Simulation summary

Within r2SCAN meta-GGA, crystalline Hf on amorphous ZrO2 with 2 O/nm² between them (remark: a learned potential made the glass) is found to have a work function of the separated electrode of 4.171 eV and a work per unit area to separate the interface without relaxation of 4.476 J/m^2. P63/mmc Zr3Al3C5(0001) on Amm2 KNbO3(100) was studied in r²SCAN+rVV10 with HSE06 band edges (remark: this method failed a lab check: a barrier's change between two metals on one substrate), where its n-type Schottky barrier equals 0.01 eV and its p-type Schottky barrier equals 3.28 eV. the antimonene/HfS2 vdW heterojunction was studied in r²SCAN+rVV10 with HSE06 band edges (remark: unreliable, as it has next to no gap; this method failed a lab check: barrier for holes), where its valence band step from antimonene to HfS2 equals -1.822 eV. Within r²SCAN+rVV10, the Pt(001)/wurtzite-structured ZnO(11−20) interface is found to have an interlayer distance at the interface of 2.07 angstrom. Within r²SCAN+rVV10, P42/mnm TiO2(101) on P42/mnm MoO2(100), which rearranged (remark: carriers leaked into the film; this method missed its lab check) is found to have a film electronic permittivity (out-of-plane) of 7.41. the Hg0.5Zn0.5S0.25Se0.75–HgxMg1−xS (x = 0.625) heterointerface (substrate: InP(001)) was studied in HSE06 + spin-orbit coupling, where its conduction band step from Hg0.5Zn0.5S0.25Se0.75 to Hg0.625Mg0.375S equals 0.110 eV, its valence band step from Hg0.625Mg0.375S to Hg0.5Zn0.5S0.25Se0.75 equals 0.451 eV, its calculated energy gap of Hg0.5Zn0.5S0.25Se0.75 equals 0.964 eV and its calculated energy gap of Hg0.625Mg0.375S equals 1.524 eV. Within HSE06 + spin-orbit coupling, the InxGa1−xAs (x = 0.375)–GaAs1−xSbx (x = 0.5625) heterointerface (substrate: InP(001)) is found to have a conduction band step from In0.375Ga0.625As to GaAs0.4375Sb0.5625 of 0.476 eV, a valence band step from GaAs0.4375Sb0.5625 to In0.375Ga0.625As of -0.385 eV, a calculated energy gap of In0.375Ga0.625As of 0.602 eV and a calculated energy gap of GaAs0.4375Sb0.5625 of 0.693 eV. Within r2SCAN meta-GGA, Si(001)/SiO2 interface with a dimer and interstitial F (0.84×10¹⁴/cm²) (remark: an idealized interface; this method failed its lab check) is found to have an E(impurity at interface) − E(impurity in bulk Si) of -1.71 eV and an electron potential energy step due to the dopant, SiO2 side minus Si side of -0.05 eV. RuAl(110) covered by SiO2(001) (P41212) was studied in r²SCAN+rVV10 (remark: this method missed its lab check), where its film electronic permittivity (out-of-plane) equals 2.25. Ti6O(0001) covered by NiSi2(111) was studied in r²SCAN+rVV10, where its work of separation equals 3.81 J/m^2, its shortest interatomic distance across the interface equals 2.42 angstrom and its Φ(NiSi2) − Φ(Ti6O) equals 0.08 eV. the GeS/GaS vdW heterojunction was studied in HSE06 with r²SCAN's spin-orbit shift, where its calculated energy gap of GaS equals 3.297 eV and its calculated energy gap of GeS equals 2.380 eV. P-4m2 HgCdTe2(100) [zincblende (110)] on I41/a BaAu2O4(112) was studied in r²SCAN+rVV10, where its work of separation equals 1.47 J/m^2, its shortest interatomic distance across the interface equals 1.99 angstrom and its interface dipole equals -0.51 eV. 1L-WS2 covered by amorphous SiO2 was studied in dielectric-dependent PBE0 (remark: a learned potential made the glass; this method failed its lab check), where its calculated gate dielectric bandgap equals 9.830 eV. Within r2SCAN meta-GGA, NbAl3 on AlGaN2(10-10) is found to have an interface energy E_int of 1.63 J/m^2. a HfN/CdTe(001) Schottky contact was studied in r2SCAN meta-GGA, where its interface energy E_int equals 0.94 J/m^2. a WN/AlGaN2(10-10) Schottky contact was studied in r2SCAN meta-GGA, where its interface energy E_int equals 0.53 J/m^2. amorphous SiO2/largely crystalline HfO2 with a mixed oxide layer of 50% Al and 50% Eu was studied in r2SCAN meta-GGA (remark: a learned potential made the glass), where its gate threshold voltage shift equals -0.202 V, its extra thickness equals 2.307 angstrom and its ΔE per cation vs. crystalline oxide equals 0.016 eV. Sc-for-Ni substitution at the NiSi/Si interface, NiSi(001) ∥ Si(001) (1.12×10¹⁴/cm²) was studied in HSE06 hybrid DFT (remark: another sort of site lies lower; a nearly equal site gives another shift; an idealized interface; the same calculation in r2SCAN failed its lab check), where its change in electron barrier height upon doping equals -0.28 eV. crystalline Mo3TiN4 on top of amorphous Al2O3, interfacial oxygen 4.5 nm⁻² was studied in r2SCAN meta-GGA (remark: a learned potential made the glass), where its work function of the separated electrode equals 5.738 eV. In experiments on Au on Ge, the Schottky barrier for electrons is 0.59 eV (300 K, n-type) and the Schottky barrier for holes is 0.07 eV (interface Fermi level above valence-band maximum). Within r²SCAN with HSE06 band edges, an Au/Ge(111) Schottky contact is found to have an n-type Schottky barrier of 0.64 eV and a p-type Schottky barrier of 0.01 eV. a La5Si3/CdS(10-10) Schottky contact was studied in r²SCAN with HSE06 band edges (remark: this method failed its lab check), where its n-type Schottky barrier equals -0.15 eV and its p-type Schottky barrier equals 2.32 eV. Within r²SCAN with HSE06 band edges, CaSi2 on CdS(0001) (remark: this method failed its lab check) is found to have an n-type Schottky barrier of -0.60 eV and a p-type Schottky barrier of 2.77 eV. Within dielectric-dependent PBE0, SiGe covered by amorphous Zr0.9La0.1O1.95 (remark: a learned potential made the glass; this method failed its lab check) is found to have a calculated gate dielectric bandgap of 5.563 eV. Within r2SCAN meta-GGA, Ru on InAlP2(001) is found to have an interface energy E_int of 0.82 J/m^2. Within r²SCAN+rVV10 with HSE06 band edges, a CrB(010) contact on NdScO3(101) (remark: this method failed a lab check: a barrier's change between two metals on one substrate; 4f levels left out) is found to have an n-type Schottky barrier of 2.96 eV and a p-type Schottky barrier of 3.16 eV. HfMo2(110) covered by Cr(110) was studied in r²SCAN+rVV10, where its work of separation equals 4.30 J/m^2, its shortest interatomic distance across the interface equals 2.60 angstrom and its Φ(Cr) − Φ(HfMo2) equals 0.32 eV. AlFe on amorphous ZrO2 was studied in r2SCAN meta-GGA (remark: a learned potential made the glass), where its work function of the separated electrode equals 4.090 eV and its work per unit area to separate the interface without relaxation equals 2.293 J/m^2. crystalline Ti3AlC4 on top of amorphous Al2O3, interfacial oxygen 2 nm⁻² was studied in r²SCAN with HSE06 band edges (remark: a learned potential made the glass; doubtful), where its p-type Schottky barrier equals 4.797 eV. Within a dielectric-dependent hybrid + spin-orbit coupling, the CaTiO3–YAlO3 heterointerface (substrate: YAlO3(001)) is found to have a valence band step from YAlO3 to CaTiO3 of 0.478 eV, a calculated energy gap of CaTiO3 of 3.901 eV and a calculated energy gap of YAlO3 of 8.063 eV. Within r²SCAN+rVV10, RbN3(112) covered by rhombohedral CuAlO2(01-12) is found to have a work of separation of 0.79 J/m^2, a shortest interatomic distance across the interface of 2.10 angstrom and an interface dipole of 2.41 eV. Within HSE06 hybrid DFT, Si impurity on the Ga site at the Pt(001)/GaN(0001) interface (1.42×10¹⁴/cm²) (remark: a nearly equal site gives another shift; a lone dopant may differ; an idealized interface; the same calculation in r2SCAN failed its lab check on Si and Ge) is found to have an energy for Ga-site substitution in the GaN interior with respect to the main interfacial site of 1.47 eV, a relative energy ΔE at the substitutional Ga site in the third atomic layer of GaN (main interface site taken as zero) of 0.00 eV and an impurity energy on the Ga sublattice in the first atomic plane of GaN, referenced to the principal interfacial site of 0.09 eV. Within HSE06 hybrid DFT, Sb in place of Si at the interface of SiO2 on Si(111), graded model (1.95×10¹⁴ per cm²) (remark: a nearly equal site gives another shift; includes band bending; an idealized interface; this method failed its lab check) is found to have an electron potential energy step due to the dopant, SiO2 side minus Si side of -0.75 eV.